According to HSE06, a vacancy on an N site in a stack of m-HfO2(010) with TiN(001) electrodes on both sides (at interface 1, in the electrode monolayer next to the oxide, with 5 Ti–defect bonds, 9.4×10¹³ cm⁻²) (remark: one site in one model; not checked against measurements) has an E_f at the electrode's EF (N2 molecule reference) of 2.88 eV.
According to LAK, the Al-for-Mo substitution in a metal-insulator-metal structure (Mo(110) electrodes, amorphous Al2O3, 6.2 excess O per nm²) (distance to the outermost electrode plane 1.0 Å, interface 1, neighbours: 6 Mo, 3 O, sheet density 8.9×10¹³ cm⁻²) (remark: one site in one model; not checked against measurements) has a formation energy at the electrode's Fermi level (against fcc Al and bcc Mo) of -0.84 eV.